| crystal | space group | case | functional | remark | result |
|---|---|---|---|---|---|
| the reaction P2* → 2 P* on Si-terminated PtSi(011) (axes b < a < c) | - | - | RPBE//rev-vdW-DF2 | not checked against measurements | reaction energy with each species adsorbed separately 0.77 eV |
| amorphous HfO2 with 6.7 OH per nm² | - | reaction O-H* + MoCl5 → O-MoCl4* + HCl at a full inhibitor layer of butylphosphonic acid (bound by BuPO3H2 + OH* → PC4H10O3* + H2O; 3.3 per nm²), 1.19 nm² cell | optB88-vdW//r²SCAN+rVV10 | not checked against measurements; a higher saddle may lie on the way; an unconfirmed saddle; one patch of a glass that a learned potential made | apparent barrier (transition state vs. separated reactants) 0.16 eV; activation barrier from the adsorbed state 0.93 eV; change in transition-state energy due to the inhibitor (inhibited − uninhibited, most favorable site on each) 2.05 eV |
| reaction ring-C6* → chain-C6* on Si-terminated tetragonal WSi2(112) | - | chain-C6: a chain of bare carbon atoms, ring-C6: a ring of bare carbon atoms | rev-vdW-DF2 | this method missed its lab check; the surface itself rearranges; a pose that displaces a surface atom is lower | activation energy (E_a) relative to the adsorbed reactant state 1.15 eV |
| wurtzite CdS | P63mc | Ti on Cd's site | DD-RSH-CAM | this method missed its lab check on levels | PL band width W(300 K) for electron capture by the +2 state 0.47 eV |
| alpha-quartz silica | - | point defect P_O | r²SCAN | this charge state isn't settled | P site-projected magnetic moment inside the PAW augmentation sphere, defect charge +2 0.41 μ_B; P site-projected magnetic moment inside the PAW augmentation sphere, defect charge 0 0.38 μ_B |
| amorphous organosilicate dielectric (SiCOH) averaging 0.67 methyl groups per silicon atom (simulated as Si₂₇C₁₈O₄₅H₅₄) | - | one CH4 molecule, at one cell's bottleneck, centred 1.4 Å from the nearest atom of the undisturbed glass, closest contact H to H 2.01 Å, at the transition state | r²SCAN+rVV10 | the glass is a bond-switching model; what the saddle joins is unconfirmed; the barrier is only a lower bound for its path; one of the path's saddles is unconfirmed, so the barrier may be too low; a lower path may be missing | 7th highest harmonic vibrational wavenumber of the guest in the rigid glass 1330 cm-1; 8th highest harmonic vibrational wavenumber of the guest in the rigid glass 1330 cm-1; 9th highest harmonic vibrational wavenumber of the guest in the rigid glass 1310 cm-1; 10th highest harmonic vibrational wavenumber of the guest in the rigid glass 390 cm-1; 11th highest harmonic vibrational wavenumber of the guest in the rigid glass 300 cm-1; 12th highest harmonic vibrational wavenumber of the guest in the rigid glass 230 cm-1 |
| F atom loss from gaseous SiF₄(thf) upon electron attachment to leave SiF₃(thf)⁻ as weakly associated fragments | - | thf: tetrahydrofuran | PBE0-D3(BJ)//ωB97X-D3(BJ) | not checked against measurements | E_th (thermochemical, 0 K) 4.32 eV |
| iridium | No. 225 | under a constant hydrostatic tension of 2 GPa, in tension along [100], other stresses relaxed, stress and strain counted from the hydrostatic state | r²SCAN | past the first instability in r2SCAN | transverse strain ε_[010] under an applied tensile strain of 27.5% -5.4 %; transverse strain ε_[010] under an applied tensile strain of 30% -5.8 % |